glassy InGaZnO4, O atom (bonded to 1 In, 1 Ga and 2 Zn; 3.39 Å from the defect) at an O vacancy holding one H (charge +1; as H on metal; the missing O was bonded to 1 In, 1 Ga and 1 Zn; nearest metals Ga at 1.7 Å, Zn at 2.1 Å, In at 2.3 Å, Zn at 2.8 Å and Zn at 3.0 Å) | HSE06 on r²SCAN geometries (remark: such values missed their lab check; a learned potential made the glass) | ¹⁷O quadrupolar coupling constant C_Q -1.35 MHz